Compound & Symmetry & Functional & Result \\
\hline
rhombohedral InGeTe$_2$ & R-3m, No. 166 & r²SCAN+rVV10 & calculated E$_{gap}$ 0.0 eV \\
trigonal MgCd$_3$Sb$_8$Si$_2$Br$_{16}$ & P-3m1, No. 164 & r²SCAN+rVV10 & elastic shear modulus 7 GPa; E 17 GPa \\
monoclinic V$_3$Ni$_{10}$Ga & C2/m, No. 12 & r2SCAN meta-GGA & cell volume per atom 11 Å^3/atom \\
monoclinic KMoO$_3$F & P2$_1$/m, No. 11 & r2SCAN meta-GGA & magnetization M 0.0 μ_B/atom \\